- Ag₂SnTe₂ (C2/c): r2SCAN+rVV10 nearest-neighbour bond length d(Ag–Te) 2.72 Å, nearest-neighbour bond length d(Ag–Sn) 3.07 Å
- TmAu₃Al₇ (R3̄c): DFT-r2SCAN nearest-neighbour bond length d(Au–Al) 2.57 Å, nearest-neighbour bond length d(Tm–Au) 3.22 Å
- Ti₅Ir₆Ga (Immm): DFT-r2SCAN nearest-neighbour bond length d(Ir–Ga) 2.61 Å, nearest-neighbour bond length d(Ti–Ir) 2.64 Å
- K₂Os(NO)(NO₂)₂Cl₃ (P2₁/m): DFT-r2SCAN nearest-neighbour bond length d(N–O) 1.15 Å, nearest-neighbour bond length d(Os–N) 1.74 Å, nearest-neighbour bond length d(Os–Cl) 2.34 Å, nearest-neighbour bond length d(K–O) 2.77 Å
- Cr₂MnCo (Pmmm): DFT-r2SCAN shortest Cr–Cr distance 2.51 Å, nearest-neighbour bond length d(Mn–Co) 2.51 Å
- Cu₂SiO₃ (Cmc2₁): DFT-r2SCAN nearest-neighbour bond length d(Si–O) 1.62 Å, nearest-neighbour bond length d(Cu–O) 1.87 Å
- filled skutterudite LaCo₄P₁₂: DFT-r2SCAN shortest P–P distance 2.25 Å, nearest-neighbour bond length d(Co–P) 2.26 Å, nearest-neighbour bond length d(La–P) 3.01 Å
- ScNiC (P4₂/mmc): DFT-r2SCAN nearest-neighbour bond length d(Ni–C) 1.77 Å, nearest-neighbour bond length d(Sc–C) 2.36 Å
- La6CN2F3 (C2/m): DFT-r2SCAN nearest-neighbour bond length d(La–N) 2.51 Å, nearest-neighbour bond length d(La–C) 2.58 Å, nearest-neighbour bond length d(La–F) 2.69 Å
- ScCo₂Ge₄ (Pnma): DFT-r2SCAN nearest-neighbour bond length d(Co–Ge) 2.36 Å, nearest-neighbour bond length d(Sc–Ge) 2.77 Å
- YbFe₂O₄ (C2/m): r2SCAN+U nearest-neighbour bond length d(Fe–O) 1.92 Å, nearest-neighbour bond length d(Yb–O) 2.26 Å
- SrRhGeH (P4/nmm): DFT-r2SCAN nearest-neighbour bond length d(Rh–Ge) 2.44 Å, nearest-neighbour bond length d(Sr–H) 2.46 Å
- K₃Ca(AsO₄)₂ (C2/m): DFT-r2SCAN nearest-neighbour bond length d(As–O) 1.68 Å, nearest-neighbour bond length d(Ca–O) 2.30 Å, nearest-neighbour bond length d(K–O) 2.59 Å
- Ag2CuPTe4 (I-4): r2SCAN+rVV10 nearest-neighbour bond length d(P–Te) 2.52 Å, nearest-neighbour bond length d(Cu–Te) 2.53 Å, nearest-neighbour bond length d(Ag–Te) 2.73 Å
- EuFeOsP2 (I-4m2): DFT-r2SCAN nearest-neighbour bond length d(Fe–P) 2.30 Å, nearest-neighbour bond length d(Os–P) 2.30 Å, nearest-neighbour bond length d(Eu–P) 3.18 Å
- Rb₃Li₂ZnF₉ (P3̄m1): DFT-r2SCAN nearest-neighbour bond length d(Li–F) 1.88 Å, nearest-neighbour bond length d(Zn–F) 1.91 Å, nearest-neighbour bond length d(Rb–F) 2.89 Å